First-principles data

r2SCAN+rVV10 predicts that a Cu3Au(111) coating on Nb2O5(100) has an interfacial spacing d of 2.13 Å.
r2SCAN+rVV10 with HSE06 band edges predicts that an InGaO3(11-20) (P6_3/mmc)/KTaO3(110) (Pm-3m) stack has a valence band step from the substrate to the film of -0.494 eV and a conduction band step from the substrate to the film of -0.626 eV.
r2SCAN+rVV10 with HSE06 band edges predicts that a CaGa4O7(100) (C2/c)/SnO2(101) (P4_2/mnm) stack has a valence band step from the substrate to the film of -0.872 eV and a conduction band step from the substrate to the film of 0.760 eV.
r2SCAN+rVV10 with HSE06 band edges gives a CaZn2P2(0001) (P-3m1)/InN(10-10) (P6_3mc) stack a valence band step from the substrate to the film of 0.976 eV and a conduction band step from the substrate to the film of 1.79 eV.
r2SCAN+rVV10 with HSE06 band edges gives a MgTe(10-10) (P6_3mc)/Cu3PSe4(010) (Pmn2_1) stack a valence band step from the substrate to the film of -0.555 eV and a conduction band step from the substrate to the film of 1.49 eV.
r²SCAN predicts that Cu4 La3 Si4 in Immm, #71 has a volume per atom of 19 A^3/atom.
r2SCAN+rVV10 with HSE06 band edges gives P21/c Co2Al9(101) on Pn-3m Cu2O(111) (remark: this method failed a lab check: a barrier's change between two metals on one substrate) an E_c − E_F at the interface of 0.845 eV and an E_F − E_v at the interface of 1.11 eV.
r2SCAN+rVV10 gives ZnGa2O4(111) (Fd-3m) on an InGa3N4(010) (Cm) [wurtzite (11-20)] substrate a work of separation of 2.03 J m⁻², a minimum distance across the interface d_min of 1.83 Å and an interface dipole potential step ΔV of -0.959 eV.
r2SCAN with hybrid band edges predicts that the interface between amorphous Ta2O5 and GaN (remark: a learned potential made the glass) has a hole injection barrier of 1.17 eV.
r2SCAN+rVV10 gives Co2AlSi2(01-11) (P-3m1) on a WC(10-11) (P-6m2) substrate, coincidence cell 4 a work of separation of 3.59 J m⁻², a minimum distance across the interface d_min of 2.04 Å and a contact potential of 0.471 eV.
r2SCAN+rVV10 gives Im-3m Li(110) on P63/mmc Ti(10-11) a work of separation of 2.00 J m⁻², a minimum distance across the interface d_min of 2.80 Å and a contact potential of -0.774 eV.
r2SCAN+rVV10 with HSE06 band edges predicts that a Ca2SiO4(100) (Pnma)/CdSe(110) (F-43m) stack has a valence band step from the substrate to the film of -2.06 eV and a conduction band step from the substrate to the film of 2.48 eV.
HSE06 + SOC predicts that GaAs/Ga0.3125Al0.6875As, (110) orientation, at the in-plane lattice constant of GaAs has a conduction band step from the first layer to the second layer of 0.252 eV, a valence band step from the second layer to the first layer of 0.393 eV, a theoretical E_g(first layer) of 1.30 eV and a theoretical E_g(second layer) of 1.95 eV.
r2SCAN+rVV10 with HSE06 band edges gives ScPd3(111) (Pm-3m)/SrMg2As2(0001) (P-3m1), coincidence cell 2 (remark: this method failed a lab check: a barrier's change between two metals on one substrate) an E_c − E_F at the interface of 0.583 eV and an E_F − E_v at the interface of 1.27 eV.
r2SCAN+rVV10 with HSE06 band edges predicts that an Ag2SeO4(011) (Fddd)/BaTiO3(010) (Amm2) stack has a valence band step from the substrate to the film of -0.321 eV and a conduction band step from the substrate to the film of -1.80 eV.
r2SCAN+rVV10 predicts that bilayer ZnAs2O4 (remark: this method failed a lab check: normal stiffness) has an out-of-plane interlayer stiffness of 85.1 GPa/nm.
r2SCAN+rVV10 predicts that the Nb(100)/ML PtTe2 contact (remark: the sheet didn't stay whole) has an ideal work of separation (unrelaxed) of 3.30 J m⁻², a height of the monolayer above the substrate surface of 2.04 Å, a WF of the contact of 3.65 eV and a vacuum level (VL) shift due to the added sheet of 1.03 eV.
r2SCAN+rVV10 gives Li2S(111) (Fm-3m) on an InP(111)A (F-43m) substrate, coincidence cell 3 a work of separation of 0.819 J m⁻², a minimum distance across the interface d_min of 2.51 Å and an interface dipole potential step ΔV of -1.01 eV.
r2SCAN+rVV10 gives FeRh(110) (Pm-3m) on a PbSe(110) (Fm-3m) substrate (remark: this method failed a lab check: work of separation) a work of separation of 1.65 J m⁻².
r2SCAN+rVV10 gives Ag(110) (Fm-3m) on a CsBr(110) (Pm-3m) substrate a minimum distance across the interface d_min of 2.94 Å and an interface dipole potential step ΔV of 1.35 eV.
r2SCAN+rVV10 with HSE06 band edges gives the W(110)/ML PdSe2 contact (remark: the sheet didn't stay whole; this method failed a lab check: a barrier's change between two contacts, against spectra) an E_c − E_F at the interface of 1.17 eV and an E_F − E_v at the interface of 1.07 eV.
r2SCAN+rVV10 predicts that K2Se(110) (Fm-3m) on a La2Si2O7(011) (P2_1/c) substrate has a work of separation of 0.982 J m⁻², a minimum distance across the interface d_min of 2.57 Å and an interface dipole potential step ΔV of 0.812 eV.
r2SCAN+rVV10 predicts that P63/mmc InGaO3(0001) on P21/c SrNb2O6(101) has a work of separation of 1.42 J m⁻², a minimum distance across the interface d_min of 1.83 Å and an interface dipole potential step ΔV of -0.357 eV.
r2SCAN+rVV10 predicts that NbN(100) (Fm-3m) on a Mo2N(001) (I4_1/amd) substrate has a work of separation of 3.27 J m⁻², a minimum distance across the interface d_min of 2.16 Å and a contact potential of -0.410 eV.